## Ga$_{2}$GeS (Pna2$_{1}$)
the study of doping limits (r²SCAN, against HSE06's band edges) results
E$_{F}$ − E$_{V}$ at the p-type doping limit: 0.17 eV
upper limit of the Fermi level under n-type doping, measured down from the CBM: 0.43 eV
larger of the n-type and p-type doping limits: 0.43 eV

## Mg$_{2}$Ge$_{3}$O$_{8}$ (P4$_{3}$32)
the study of doping limits (r²SCAN, against HSE06's band edges) results
E$_{F}$ − E$_{V}$ at the p-type doping limit: 2.45 eV
upper limit of the Fermi level under n-type doping, measured down from the CBM: 0.53 eV

## In$_{4}$SeS$_{5}$ (Imma)
the study of doping limits (r²SCAN, against HSE06's band edges) results
E$_{F}$ − E$_{V}$ at the p-type doping limit: 0.59 eV
upper limit of the Fermi level under n-type doping, measured down from the CBM: -0.41 eV
larger of the n-type and p-type doping limits: 0.59 eV

## Bi$_{3}$SbS$_{6}$ (P2$_{1}$/m)
the study of doping limits (r²SCAN+rVV10, against HSE06's band edges) results
E$_{F}$ − E$_{V}$ at the p-type doping limit: 0.55 eV

## AgZn2InTe4 (I-4)
the study of doping limits (r²SCAN+rVV10, against HSE06's band edges) results
E$_{F}$ − E$_{V}$ at the p-type doping limit: 0.26 eV
upper limit of the Fermi level under n-type doping, measured down from the CBM: 0.33 eV

## LaHf$_{3}$N$_{5}$ (Cmcm)
the study of doping limits (r²SCAN, against HSE06's band edges) results
E$_{F}$ − E$_{V}$ at the p-type doping limit: 0.91 eV
upper limit of the Fermi level under n-type doping, measured down from the CBM: -1.79 eV

## BiGaO$_{3}$ (R3c)
the study of doping limits (r²SCAN, against HSE06's band edges) results
E$_{F}$ − E$_{V}$ at the p-type doping limit: 1.01 eV
upper limit of the Fermi level under n-type doping, measured down from the CBM: 1.45 eV

## Ba$_{3}$P$_{14}$ (P2$_{1}$/c)
the study of doping limits (r²SCAN+rVV10, against HSE06's band edges) results
E$_{F}$ − E$_{V}$ at the p-type doping limit: 0.05 eV

## Sc$_{2}$MoO$_{6}$ (P321)
the study of doping limits (r²SCAN, against HSE06's band edges) results
E$_{F}$ − E$_{V}$ at the p-type doping limit: 2.36 eV
upper limit of the Fermi level under n-type doping, measured down from the CBM: 0.05 eV

## CuTaO3 (R-3c)
the study of doping limits (r²SCAN, against HSE06's band edges) results
E$_{F}$ − E$_{V}$ at the p-type doping limit: 0.44 eV
upper limit of the Fermi level under n-type doping, measured down from the CBM: 1.729 eV

## Zn$_{2}$Si$_{2}$AsP$_{3}$ (C2)
the study of doping limits (r²SCAN, against HSE06's band edges) results
E$_{F}$ − E$_{V}$ at the p-type doping limit: -0.09 eV
upper limit of the Fermi level under n-type doping, measured down from the CBM: 0.128 eV

## Sr$_{3}$Ga$_{2}$N$_{4}$ (C2/c)
the study of doping limits (r²SCAN, against HSE06's band edges) results
E$_{F}$ − E$_{V}$ at the p-type doping limit: 0.58 eV
upper limit of the Fermi level under n-type doping, measured down from the CBM: 0.56 eV
lower of the n-type and p-type doping limits: 0.56 eV